First-principles data

SrCaMgAl3Si3P [Pm] by r²SCAN with the gap of HSE06, with independent particles -> extinction coefficient k of the film at 365 nm 2.53, film refractive index at 365 nm 3.88
Hf<sub>3</sub>Se<sub>4</sub> [P6<sub>3</sub>/m, hexagonal] by DFT (r2SCAN) -> cell volume per atom 24.3 Å³ per atom
wurtzite CdS [P63mc] by r²SCAN+rVV10 -> r2SCAN Boltzmann-transport lattice thermal conductivity κ<sub>l</sub> along the best-conducting direction at room temperature 11.28 W/m·K
Zn2Ge2AsP3 [C2] by hybrid DFT (HSE06) -> E<sub>f</sub> -0.26 eV per atom